Calculated properties

Crystal  Symmetry  Case  Method  Computed energy band gap [eV]
Rb2HfF6  P-3m1  (11-20) surface, 9.1 Å film  N12-SX  7.93
ordered Cd0.5Zn0.5O(010)  Pna21  10.3 Å thick film  HSEsol  2.01
BaPbAl4O8  Pm  -  SCAN  4.47
Pt2AuSn4  -  (0001) film, about 9 Å thick (on the ordered crystal's own axes), with Si for the outermost Sn  DFT-HSE06  0.00
intermetallic Hf5Fe4Ga(101)  P4/mmm  9.2 Å thick film  DFT-HSE06  0.00
PtSnS4  C2/m  -  rev-vdW-DF2  1.05
Ga4AlIn5P4Sb6  Cm  -  DFT-HSE06  0.55
HgGaAlS3Se  P1  -  DFT (LDA)  1.46
hafnium titanium niobium nitride Hf2TiNbN4  I-4m2  (100) face, 6.6 Å thick film  DFT-HSE06  0.00
Rb4SbAsSn2H2  Pm  -  B1WC  0.99
LuLi5  C2/m  -  DFT-HSE06  0.00
Sr2Ag2PBi  P3m1  (11-20) surface, 4.6 Å film  HISS  1.27